formula & space group & functional & remark & result \\
\hline
Bi2MoO6 & Cmce & r2SCAN & - & formation energy -1.69 eV atom⁻¹ \\
Ga2Si2O7 & P21/c & an optimally tuned hybrid (PBE-based, with a spin-orbit correction) & - & theoretical E_g,dir − E_g,fund (OT hybrid functional) 0.03 eV \\
Ba3Al2O5F2 & I4/mmm & r2SCAN & - & formation energy -3.37 eV atom⁻¹ \\
BaMnC & P4/nmm & r2SCAN with spin-orbit coupling in second variation & - & orbital magnetic moment of the most magnetic atom (r2SCAN) 0.017 Bohr magnetons \\
Ruddlesden–Popper Sr3V2O7 & - & a test of r2SCAN+U's magnetic order (no splitting calculated) & not an altermagnet & average altermagnetic splitting ⟨ΔE⟩ from HSE06 0.000 eV \\
Ba2Ca2Sb2O & I4/mmm & r2SCAN+rVV10 & - & total magnetic moment per atom 0.00 μB per atom \\
Ho3O4Cl & Cmcm & r2SCAN+rVV10 & 4f levels left out & theoretical band gap E_g 4.71 eV \\
Fe8Co2Si & C2/m & r2SCAN & - & maximum atomic magnetic moment μ_max 2.83 Bohr magnetons; saturation magnetization 2.25 T; absolute DOS spin polarization at E_F 31 %; ferromagnetic stabilization energy relative to the lowest competing magnetic order 57 meV per magnetic atom \\
Zn3Al2S6 & R3 & the Wannier-Mott model (on r2SCAN's masses and permittivity) & by the Wannier-Mott model & binding energy E_b of the lowest singlet exciton (G₀W₀ bands) 0.1192 eV \\
Ba2CoH6 (110) & Fm-3m & r2SCAN & - & E_vac − E_F 2.34 eV \\
SrBiFeTiO6 & Pc & r2SCAN+U & - & mean atomic volume 12.2 Å^3/atom \\
K2GeTe4 & P21/c & r2SCAN+rVV10 & - & formation energy -0.65 eV atom⁻¹ \\